First-principles data

crystal, space group, theory, mean plasma frequency [eV]
Mg-Au-Ga compound Mg2AuGa8, P4/mmm, "r2SCAN, from the Fermi surface", 7.45
AgCd3, P-6m2, "r2SCAN, from the Fermi surface", 7.75